We ran r2SCAN on the Ni-Cu-Al compound NiCuAl₃ [P3m1] and found that its volume is 14.0 Å³/atom.
When calcium yttrium silicide (CaY₃Si₈) [P4̄m2] is calculated with r2SCAN, the volume is 19.7 Å³/atom.
We ran r2SCAN on scandium phosphide (Sc₃P) [Pnma] and found that its volume is 20.6 Å³/atom.
When Mn₂HfNa₂As₂O₂ [I4/mmm] is calculated with r2SCAN, the volume is 16.3 Å³/atom.